1. HfRhIr (P63/mmc, #194): r²SCAN DOS at E_F 0.58 per eV per atom
2. C6H8CdI2N4 (C2/c, #15): r²SCAN + spin-orbit coupling valence-band spin splitting 0.00 meV, coefficient α of the SOC-induced valence-band spin splitting 0.00 eV Å, spin-splitting energy ΔE (CB) 0.00 meV, spin-splitting parameter α of the conduction band 0.00 eV Å
3. Mg2RuZn (Imm2): r²SCAN ρλ product along the least favorable axis 17.6 ×10⁻¹⁶ Ω m²
4. Au2Sb (C2/m): r²SCAN DOS at E_F 0.36 per eV per atom
5. KCu2MoCl8 (P-1, #2): r²SCAN+U+rVV10 band center ε_3p − E_VBM of occupied Cl states -3.20 eV
6. CsFePuCl6 (C2, #5): r²SCAN+U absolute difference between majority- and minority-spin VBM energies 1.28 eV, E_CBM(opposite spin) − E_CBM 1.71 eV
7. CaLa2Rh4Sb3 (P-4m2, #115): r²SCAN Ca 3d PDOS at E_F (states/eV/Ca atom) 0.19, La 5d PDOS at E_F (states/eV/La atom) 0.54, La 4f PDOS at E_F (states/eV/La atom) 0.081, Rh 4d PDOS at E_F (states/eV/Rh atom) 0.53, Sb 5s PDOS at E_F (states/eV/Sb atom) 0.026, Sb 5p PDOS at E_F (states/eV/Sb atom) 0.33
8. KVO2(IO3)2 (P21/c, #14): r²SCAN shifted to the HSE06 gap n_∞ 1.97, electronic dielectric constant 3.87, refractive index at 589 nm 2.02, static electronic birefringence 0.064, birefringence value (Δn) at λ = 589 nm 0.069, Abbe number 24